Computed values

borophosphosilicate glass with three B and two P to 14 Si (modelled as Si28B6P4O75), one HF molecule | transition-state theory on r2SCAN+rVV10 (remark: not checked against measurements; the glass is a bond-switching model; for the intact gas, which may also react with the glass; uncertain by an order of magnitude or more; a real film may be far more permeable) | base-10 logarithm of the dilute-gas permeability P in mol/(m s Pa) at 200 °C, median across 5 cells -14.0 | base-10 logarithm of the dilute-gas permeability P in mol/(m s Pa) at 400 °C, median across 5 cells -14.3 | base-10 logarithm of the dilute-gas permeability P in mol/(m s Pa) at 900 °C, median across 5 cells -14.5
the reaction Ti(NH2)(Cp)* → Ti(NH2)* + (Cp)* on N/Ti-terminated TiN(100) | RPBE//rev-vdW-DF2 (remark: this method puts whole depositions too far uphill) | energy of reaction with all species adsorbed separately 2.22 eV
AlN(10-10), with one F on each top Al and one H on each top N, etch step *AlF + *N + HF(g) + HF(g) → *AlF-F + *N-H + HF(g) (HF splitting its H-F bond over AlF and N, with a second HF as the proton's relay), 0.93 nm² cell | r2SCAN+rVV10 (remark: not checked against measurements; a higher saddle may lie on the way; the saddle covers only a later part of the step) | E<sub>a</sub> (from the adsorbed state) 1.54 eV | relative TS energy (separated reactants = 0) 0.38 eV
zinc-blende Si<sub>0.5</sub>Ge<sub>0.5</sub>, pair made of interstitial fluorine and a germanium monovacancy, an ordered alloy, charge -2, spin 1/2, about Cs symmetry, nucleus: Si with 4 Ge at 2.40 to 2.42 Å, 6.27 Å from the atom with the most spin, mean of 2 alike | r2SCAN on HSE06 geometries (remark: the isotropic part lacks core polarization) | Si-29 contact hyperfine constant -16.3 MHz | anisotropic HF interaction constant b for ²⁹Si (defined by A∥ = a + 2b) -2.23 MHz